GGA-PBEsol predicts that a sheet of W2ReMoO8 (+0.75% biaxial strain in its plane) has an average nearest-neighbor distance of 2.026 Å, a vertical distance between the top and bottom atoms of 2.420 Å, a shortest center-to-vertex distance in the O coordination polyhedron of 2.021 Å and a maximum first-shell O–neighbour separation r_max of 2.052 Å. GGA-PBEsol gives β-manganese monoboride (ε_biax = +4.5% in the (001) plane, all other strains zero) an average nearest-neighbor distance of 2.008 Å, a shortest center-to-vertex distance in the Mn coordination polyhedron of 2.166 Å and a maximum first-shell Mn–neighbour separation r_max of 2.243 Å. GGA-PBE gives PtNiGeSi (Pm) (ε_biax = +2% in the (010) plane, all other strains zero) an average nearest-neighbor distance of 2.398 Å, a shortest center-to-vertex distance in the Ni coordination polyhedron of 2.306 Å and a maximum first-shell Ni–neighbour separation r_max of 2.963 Å. GGA-PBE gives MnCdZn2O4 (P3m1) (on the lattice of MgCdZn2O4) an average nearest-neighbor distance of 2.017 Å and a ⟨dNN⟩ (Mn site, 4-fold coordination) of 2.026 Å. LDA predicts that titania-II (Pbcn) (uniaxial strain ∥ [001]: +1%, transverse dimensions constant) has an average nearest-neighbor distance of 1.869 Å, a shortest center-to-vertex distance in the O coordination polyhedron of 1.869 Å and a maximum first-shell O–neighbour separation r_max of 2.057 Å. GGA-PBEsol gives WCo (Pm-3m) (at the lattice parameters of TaCo) an average nearest-neighbor distance of 2.626 Å and a ⟨dNN⟩ (W site, 8-fold coordination) of 2.626 Å. GGA-PBEsol predicts that Pb2TiSnO6 (Pmm2) ([010], [001] shear strain component = +3.6%) has an average nearest-neighbor distance of 2.038 Å, a shortest center-to-vertex distance in the O coordination polyhedron of 1.783 Å and a maximum first-shell O–neighbour separation r_max of 2.140 Å. GGA-PBE gives a two-dimensional crystal of NbWS4 (under an in-plane biaxial strain of +3%) an average nearest-neighbor distance of 2.451 Å, a vertical distance between the top and bottom atoms of 3.069 Å, a shortest center-to-vertex distance in the Nb coordination polyhedron of 2.484 Å and a maximum first-shell Nb–neighbour separation r_max of 2.522 Å.